Simulation summary

PBEsol gives a neutral C vacancy defect (next to 6 Zr) in rhombohedral C₃Hf₂NZr₂ in #166 (32-atom cell) a density of states N(E) averaged over approximately EF ± 0.4 eV of 0.220 states/eV per atom.
HSEsol gives a neutral Ti-on-Si antisite in orthorhombic GeO₈Si₂Ti in #71 (36-atom cell) a calculated widest band gap in the vicinity of the Fermi level of 3.306 eV and a calculated energy gap between occupied and unoccupied states of 3.306 eV.
rev-vdW-DF2 gives a Br-for-Te substitution (site 4 of 5) in trigonal BiGaGe₂Te₅ in #156 (20% Br) a density of states N(E) averaged over approximately EF ± 0.4 eV of 0.304 states/eV per atom.
PBEsol gives a (110) slab of cadmium telluride (about 9 Å thick, with S for the outermost Te) a VBM depth below vacuum of 5.6 eV.